At the HSE level, Nb2CoCu [I4/mmm] (+3% uniaxial strain along [110]) shows a near-Fermi-level density of states (DOS, window half-width ≈ 0.2 eV) of 0.716 states/eV per atom, a strain energy per atom of 9.547 meV per atom and a uniaxial stress (tension positive) of 6.783 GPa.
According to r²SCAN, Ta₃Ni₄ [I4/mmm, #139] (+2% uniaxial strain along [100]) has a near-Fermi-level density of states (DOS, window half-width ≈ 0.2 eV) of 0.471 states/eV per atom, a strain energy per atom of 2.532 meV per atom and a uniaxial stress (tension positive) of 2.919 GPa.
According to v2-sregTM, AlB2-type molybdenum diboride (+1% uniaxial strain along [1-100]) has a near-Fermi-level density of states (DOS, window half-width ≈ 0.2 eV) of 0.499 states/eV per atom and an average electron speed at the Fermi level of 6.403 10⁵ m/s.
At the vdW-DF-C09 level, Hf₂CrIr [P4/mmm, #123] shows a near-Fermi-level density of states (DOS, window half-width ≈ 0.2 eV) of 0.761 states/eV per atom, an average electron speed at the Fermi level of 3.199 10⁵ m/s, a spin polarization ratio near the Fermi energy of -45.90 % and a maximum spin magnetic moment on a single atom of 1.073 μB.
At the TPSS level, SnPtS3Te [P3m1] (+1.6% uniaxial strain along [11-20], other dimensions held) shows a near-Fermi-level density of states (DOS, window half-width ≈ 0.2 eV) of 0.230 states/eV per atom.
According to HISS, ZrTi₅Ga₂O₂ [Amm2, #38] has a near-Fermi-level density of states (DOS, window half-width ≈ 0.2 eV) of 0.403 states/eV per atom.
At the GGA-PBEsol level, L21 MnFe₂Si shows a near-Fermi-level density of states (DOS, window half-width ≈ 0.2 eV) of 1.002 states/eV per atom, an average electron speed at the Fermi level of 1.343 10⁵ m/s, a spin polarization ratio near the Fermi energy of 98.08 %, a maximum spin magnetic moment on a single atom of 2.429 μB, a MAE per atom (> 0 for easy axis) of 0.000 meV per atom and a MAE per unit volume (positive for easy-axis anisotropy) of 0.000 MJ/m³.
According to N12, Mo₃Co₃Cu [R3m, #160] (at 4 GPa) has a near-Fermi-level density of states (DOS, window half-width ≈ 0.2 eV) of 1.114 states/eV per atom, a spin polarization ratio near the Fermi energy of -3.79 % and a maximum spin magnetic moment on a single atom of 0.684 μB.